DFT results

In₂Ti₂O₇ (C2/m) by MS-B86bl -> effective mass of electrons 0.84 m_e
ZrBrCl (R3m), ultrathin sheet, 3-layer slab by r2SCAN meta-GGA -> effective mass of electrons 0.87 m_e
K₂Pb₂AsSb (P3m1) by HISS -> effective mass of electrons 0.46 m_e
Rb3K2CuAs2 (R-3m) by r2SCAN meta-GGA -> effective mass of electrons 0.23 m_e